First-principles data

An O atom (bonded to Ru; one of 2 alike) of intact adsorbed RuO4 on dimerized Si(100) (2×1) with a monolayer of Cl, one on each dimer atom (adsorbed at a surface density of 0.85 × 10¹⁴ per cm²) was studied in PBEsol ΔSCF on r2SCAN+rVV10 geometries (remark: its lab check passed, but had no case like this; at best metastable, as a reacted form is lower; a bond of the surface opens; less sure, as electrons probably drifted into a level that the hole pulls down), where its core-level O 1s binding energy (from the vacuum level of the adsorbate-free surface, calibrated to one measured line) equals 536.54 eV.

The reaction Hf* + 4 Cl* + 4 C2H6(g) → Hf vacancy + Hf(C2H5)4(g) + 4 HCl(g) at a top Hf atom (originally bonded to 4 O and 3 Cl) on chlorine-terminated m-HfO2(-111) with a Cl surface density of 9.2 nm⁻² (surface area of 1.31 nm² per cell) was studied in r2SCAN+rVV10 (remark: this method missed its lab check on which materials etch; includes the strain of a crowded layer; may include a rearrangement of the surface), where its overall reaction energy per atom removed equals 10.90 eV.